DFT results

Task: estimate the r2SCAN result for an O atom (bonded to 2 In and 1 Zn; 2.78 Å from the defect) at interstitial H (charge -1; as H on metal; nearest metals In at 2.0 Å, In at 2.0 Å, Zn at 2.4 Å, Zn at 2.9 Å and In at 3.1 Å) in low-density a-InGaZnO4 (ρ = 5.53 g/cm³) (remark: such values missed their lab check; a learned potential made the glass; usually not the lowest form at this charge).
Answer: electric quadrupole coupling constant C_Q of the O-17 nucleus 5.53 MHz and η (EFG) 0.37